Calculated properties

Formula  System  Functional  Remark  ⁷¹Ga QCC (C_Q) [MHz]  EFG asymmetry parameter η
amorphous InGaZnO4 (cooled at 3 K/ps)  Ga atom (bonded to 4 O; 3.98 Å from the defect) at an O vacancy (charge 0; the missing O was bonded to 3 In; nearest metals In at 1.9 Å, In at 2.0 Å, In at 2.1 Å, Zn at 2.9 Å and Ga at 3.4 Å)  r²SCAN  such values missed their lab check; a learned potential made the glass; the sign means little, as η is near 1  15.4  0.90